DFT results

With PET-MAD-S 1.6 (machine-learned potential), we obtain for In₈Bi₂AsP₃ (Pm, no. 6) a bulk modulus of 50 GPa.
Calculations on rubidium calcium hydride (Pm3̄m, no. 221) (+1.6% (001) biaxial strain) with TPSS yield a theoretical smallest direct gap of 3.667 eV.